First-principles data

trigonal lithium hexafluoroplumbate (Li2PbF6) [#162], (11-20) slab, 10.1 Å thin film / HSE / ionization energy: 9.11 eV
monoclinic Ca2O8Ru3 (110) surface [#12], 9.9 Å thin film / HSE (remark: doubtful) / ionization energy: 5.20 eV